First-principles data

Ti₃TaRu₄(110) slab (P4/mmm, #123), 10.9 Å slab | r²SCAN | work function 4.60 eV
ScZrBi, (001) thin film, slab thickness of about 8 Å, indexed in the ordered cell, Sc atoms nearest the surface replaced with Lu | HSE12s | work function 2.50 eV
ordered W₀.₅Mo₀.₅Ge, (112̄0) thin film, about 10 Å thick, with silicon in place of the outermost germanium | r²SCAN | work function 4.22 eV
Y₃C, (112̄0) thin film, about 7 Å thick, with lanthanum in place of the outermost yttrium | HSE | work function 2.45 eV
MoCr₈(101) slab (I4/mmm, #139), 5.4 Å slab | GGA-PBEsol | work function 4.23 eV
Ca₂LaAg₂Ge₂, (112̄0) thin film, slab thickness of about 11 Å, indexed in the ordered cell, Ag atoms nearest the surface replaced with Cu | r²SCAN | work function 3.16 eV
LiScPdGe (F-43m), (110) surface, 6.6 Å film | TPSS | work function 2.84 eV
CeRu₂P₂(100) slab (I4/mmm, #139), 4.0 Å slab | TASK | work function 3.82 eV